Calculated properties

BiInCdSe [R3m] by PET-OMat-S (machine-learned potential) => Hill-averaged shear modulus GH 14.67 GPa, Young's modulus (Voigt–Reuss–Hill average) 38.46 GPa, elastic stiffness c11 56.79 GPa, elastic stiffness c12 23.68 GPa, elastic stiffness c13 20.60 GPa, elastic stiffness c33 61.96 GPa
MnRb2Br2Cl2 [Cmm2], (2,2) superlattice by PET-OMat-S (machine-learned potential) (remark: not the ground state) => Hill-averaged shear modulus GH 7.48 GPa, Young's modulus (Voigt–Reuss–Hill average) 19.49 GPa, Poisson's ratio from the Hill-averaged bulk and shear moduli 0.303, longitudinal wave velocity of the polycrystalline aggregate 2.851 km s⁻¹, polycrystalline shear wave velocity 1.516 km s⁻¹, Debye temperature ΘD from the average sound velocity 156.8 K
HgZnAs2P2 [C2], (1,1) superlattice by PET-OMAD-S (machine-learned potential) => Hill-averaged shear modulus GH 24.16 GPa, Young's modulus (Voigt–Reuss–Hill average) 62.25 GPa, Γ-point frequency of the computational cell's topmost phonon branch 364.5 cm⁻¹, Poisson's ratio from the Hill-averaged bulk and shear moduli 0.288, longitudinal wave velocity of the polycrystalline aggregate 3.623 km s⁻¹, polycrystalline shear wave velocity 1.975 km s⁻¹
CoFeTa2Zr2 [P422], (2,2) superlattice by EAM (force field) (remark: doubtful: it relaxed to a cell whose proportions differ from the given one's by over 8%) => Hill-averaged shear modulus GH 49.39 GPa, Young's modulus (Voigt–Reuss–Hill average) 133.4 GPa, Poisson's ratio from the Hill-averaged bulk and shear moduli 0.351, longitudinal wave velocity of the polycrystalline aggregate 4.450 km s⁻¹, polycrystalline shear wave velocity 2.132 km s⁻¹, Debye temperature ΘD from the average sound velocity 278.8 K
MgSrBa2Se2S2 [P2/m], (2,2) superlattice by MACE-MPA-0 (machine-learned potential) => Hill-averaged shear modulus GH 21.38 GPa, Young's modulus (Voigt–Reuss–Hill average) 55.35 GPa, Poisson's ratio from the Hill-averaged bulk and shear moduli 0.294, longitudinal wave velocity of the polycrystalline aggregate 4.157 km s⁻¹, polycrystalline shear wave velocity 2.244 km s⁻¹, Debye temperature ΘD from the average sound velocity 240.7 K
AgAuNiRhMg4 [R-3m], (2,2) superlattice by PET-OMat-S (machine-learned potential) => Hill-averaged shear modulus GH 22.36 GPa, Young's modulus (Voigt–Reuss–Hill average) 61.67 GPa, elastic stiffness c11 144.9 GPa, elastic stiffness c12 65.88 GPa, elastic stiffness c13 48.69 GPa, elastic stiffness c33 147.3 GPa
Cu2RbKC4 [P4/mmm], (1,1) superlattice by PET-MAD-S 1.6+D3(BJ) (machine-learned potential) => Hill-averaged shear modulus GH 16.34 GPa, Young's modulus (Voigt–Reuss–Hill average) 42.24 GPa, elastic stiffness c11 28.47 GPa, elastic stiffness c12 18.06 GPa, elastic stiffness c13 -2.66 GPa, elastic stiffness c33 335.0 GPa
HfSiC2 [Pmc21] by PET-MAD-S 1.6 (machine-learned potential) => Hill-averaged shear modulus GH 57.02 GPa, Young's modulus (Voigt–Reuss–Hill average) 153.9 GPa, Poisson's ratio from the Hill-averaged bulk and shear moduli 0.349, longitudinal wave velocity of the polycrystalline aggregate 5.720 km s⁻¹, polycrystalline shear wave velocity 2.752 km s⁻¹, Debye temperature ΘD from the average sound velocity 394.6 K